DFT results

Compound & Symmetry & System & Functional & Remark & Result & experimental value \\
\hline
Ca$_{8}$Ir & Fm$\bar{3}$m & - & r2SCAN & - & volume 39.3 Å³ per atom & - \\
Co$_{3}$P & I$\bar{4}$ & on the lattice of Mn3P & PBEsol & - & mean distance to the nearest neighbour 2.203 Å; mean distance from the Co site to its first shell of neighbours 2.516 Å & - \\
La$_{4}$Y$_{4}$SnGe$_{3}$N$_{2}$ & Amm2 & - & r2SCAN & - & volume 25.5 Å³ per atom & - \\
Ta12FeOs3 & I4/mmm & - & BEEF-vdW & - & density of states within about 0.4 eV of the Fermi level 0.585 states/eV per atom; spin polarisation near the Fermi level 12.55 %; largest spin moment on one atom 1.322 μB & - \\
GaAs & Cmcm & - & PET-MAD-S 1.6 (machine-learned potential) & doubtful & formation energy -0.03 eV per atom & GaAs (F-43m): formation enthalpy -71 kJ/mol (298 K) \\
brookite TiO$_{2}$ & Pbca & +2.25% shear strain between [010] and [001] & r2SCAN & - & mean distance to the nearest neighbour 1.889 Å; shortest distance from O to its first shell of neighbours 1.870 Å; longest distance from O to its first shell of neighbours 2.087 Å & - \\
CaB2Se4 & Cccm & - & HSE06 & doubtful & hole mass (harmonic mean over directions) 0.509 m_e & - \\
MnCo$_{2}$B$_{4}$ & Immm & - & r2SCAN & - & formation energy -0.28 eV per atom & - \\
MoSi3C4 & Pmm2 & Pm order & MACE-MPA-0 (machine-learned potential) & - & energy relative to the Pmm2 order 0.002 meV/atom & - \\
Cu$_{2}$ZnSiSSe$_{3}$ & P1 & - & AM05 & doubtful: it includes the strain energy of another functional's geometry & energy relative to the Cm order with 67% unlike pairs -3.805 meV/atom & - \\
Zr$_{5}$Al$_{3}$ & I4/mcm & -1.5% uniaxial strain along [001] & EAM (force field) & - & energy relative to the unstrained cell 1.742 meV/atom; uniaxial stress, positive in tension -1.743 GPa & - \\
InAlS$_{2}$ & Cm & - & TM & - & electron effective mass 0.32 electron masses & - \\
BaO4 & P2/m & - & r2SCAN+rVV10 & - & volume 15.0 Å³ per atom & - \\
MgScS$_{2}$ & R$\bar{3}$m & - & HSE06 & - & elastic Debye temperature 548.9 K & - \\
HfTiMoPd & P4mm & - & r2SCAN & - & lattice constant a 3.249 Å; lattice constant c 6.386 Å; density 10.56 g/cm³; mean distance to the nearest neighbour 2.766 Å & - \\
Cu$_{2}$ZnSnSSe$_{3}$ & P1 & -0.5% uniaxial strain along [001] & PBEsol & - & energy relative to the unstrained cell 0.132 meV/atom; uniaxial stress, positive in tension -0.355 GPa & - \\